Q: What does MS0 give for tetragonal MnCu2Ag2ZnAl2 (space group P4mm, tetragonal) (1 + 1 superlattice)?
A: The N(E) within ~0.4 eV of EF is 0.308 states/eV per atom, the spin polarization near EF is -20.51 % and the max. atomic spin moment ms is 3.863 μ_B.

Q: What does WC give for monoclinic CrTi2HfC4 (space group Cm, monoclinic)?
A: The magnetization M is 0.15 Bohr magnetons per atom.

Q: What does DD-RSH-CAM give for trigonal Ag2AlGaS4 (space group P3m1, trigonal) (1 + 1 superlattice)?
A: The calculated bandgap is 2.30 eV.

Task: estimate the DFT (r2SCAN) result for RbInAsH (space group P63mc).
Answer: volume 26.5 Å³/atom

Task: estimate the DFT (PBEsol) result for tetragonal Mn2Fe4SiGe (space group P4/mmm, tetragonal) (1 + 1 superlattice).
Answer: magnetization M 1.43 Bohr magnetons per atom

Task: estimate the SevenNet-0 (machine-learned potential) result for orthorhombic Mo2W2Ir2PtAg (space group Pmm2, orthorhombic) (1 + 1 superlattice).
Answer: Debye temperature (elastic) 252.7 K

Task: estimate the r2SCAN+SOC result for trigonal VSe2 (space group P-3m1, trigonal).
Answer: N(E) within ~0.4 eV of EF 0.588 states/eV per atom, max. atomic spin moment ms 1.267 μ_B and highest atom-resolved orbital moment mL in absolute value 0.026 μ_B

Q: What does PET-MAD-S 1.6 (machine-learned potential) give for tetragonal BaSr3In4As2P2 (space group I4mm, tetragonal) (1 + 1 superlattice)?
A: The Voigt–Reuss–Hill shear modulus is 19.80 GPa, the Hill-averaged Young's modulus is 49.93 GPa, the elastic stiffness coefficient c11 is 82.28 GPa, the elastic stiffness coefficient c12 is 13.34 GPa, the elastic stiffness coefficient c13 is 10.16 GPa and the elastic stiffness coefficient c33 is 81.21 GPa.

Q: What does SevenNet-l3i5 (machine-learned potential) give for tetragonal ZnCdS2 (space group P4/mmm, tetragonal) (1 + 1 superlattice)?
A: The volume is 19.0 Å³/atom.

Task: estimate the hybrid DFT (HSE06) result for YbPtSb (space group F-43m).
Answer: N(E) within ~0.4 eV of EF 1.324 states/eV per atom

Q: What does DFT (r2SCAN) give for an atomically thin sheet of TaS2 (two layers, turned 180°, S over Ta)?
A: The electron work function is 6.10 eV.

Q: What does LAK give for tetragonal SiGeO4 (space group I-4, tetragonal) (1 + 1 superlattice)?
A: The calculated bandgap is 5.50 eV.